formula  space group  case  functional  result
Ir  Fm-3m, No. 225  randomly located oxygen interstitial defects (O_i), 12.0 defects per 100 lattice sites  DFT (PBEsol)  typical distance from O to the nearest O 2.81 Å; typical distance from O to the nearest Ir 1.97 Å; typical distance from Ir to the nearest Ir 2.58 Å
Ru  P6_3/mmc, No. 194  randomly located oxygen interstitial defects (O_i), 6.2 defects per 100 lattice sites  DFT (PBEsol)  typical distance from O to the nearest O 3.40 Å; typical distance from O to the nearest Ru 1.90 Å; typical distance from Ru to the nearest Ru 2.55 Å